Relaxed structures from a DFT study of the gas-phase ligand exchange WCl5 + Al(C2H5)3 → W(C2H5)Cl4 + Al(C2H5)2Cl

They can include metastable forms and fragments. Learned potentials proposed many of the starting structures.

The products' complex (1 Al, 6 C, 5 Cl, 15 H and 1 W atoms, doublet), relaxed in ωB97X-D3(BJ):
28
pbc="F F F"
W 2.085 1.553 0.376
Cl 2.169 3.581 -0.6
Cl 1.775 -0.795 1.139
Cl 1.443 2.168 2.48
Cl -0.456 1.497 0.14
Cl 4.294 1.397 0.819
Al -0.481 -0.719 0.649
C -0.801 -1.717 -0.997
H 0.006 -1.586 -1.738
H -0.795 -2.794 -0.746
C -2.155 -1.339 -1.622
H -2.988 -1.499 -0.917
H -2.384 -1.926 -2.527
H -2.185 -0.274 -1.911
C 1.892 0.688 -1.539
H 1.861 -0.406 -1.463
H 2.965 0.962 -1.706
C 1.025 1.184 -2.683
H 1.053 2.279 -2.775
H -0.02 0.88 -2.531
H 1.365 0.745 -3.635
C -1.484 -1.025 2.286
H -1.356 -2.092 2.55
H -2.558 -0.924 2.036
C -1.14 -0.139 3.491
H -1.748 -0.383 4.378
H -1.3 0.927 3.265
H -0.082 -0.244 3.78

The reactants' complex (1 Al, 6 C, 5 Cl, 15 H and 1 W atoms, doublet), relaxed in ωB97X-D3(BJ):
28
pbc="F F F"
W 1.084 2.782 -0.226
Cl -0.947 1.608 0.191
Cl 0.996 1.992 -2.315
Cl -0.078 4.673 -0.284
Cl 3.061 3.843 -0.616
Cl 1.58 2.488 1.939
Al -0.362 -0.803 0.051
C 1.515 -0.752 0.693
H 1.81 -1.819 0.729
H 1.569 -0.416 1.742
C 2.562 -0.028 -0.144
H 3.595 -0.12 0.234
H 2.439 1.088 -0.161
H 2.547 -0.319 -1.205
C -1.701 -1.414 1.356
H -2.706 -1.087 1.029
H -1.741 -2.52 1.33
C -1.437 -0.939 2.793
H -2.213 -1.267 3.507
H -1.388 0.162 2.855
H -0.472 -1.317 3.172
C -0.643 -1.159 -1.867
H -0.727 -2.261 -1.952
H 0.248 -0.899 -2.466
C -1.895 -0.513 -2.479
H -2.082 -0.836 -3.518
H -1.815 0.588 -2.492
H -2.801 -0.754 -1.897
